the gas-phase ligand exchange RhCl(PF3)2 + Al(CH3)3 → Rh(CH3)(PF3)2 + Al(CH3)2Cl; ωB97X-D3(BJ); entropy change of the reaction at 298 K and 1 bar 9.5 J/(mol K); ZPE correction to ΔH_rxn 1.2 kJ/mol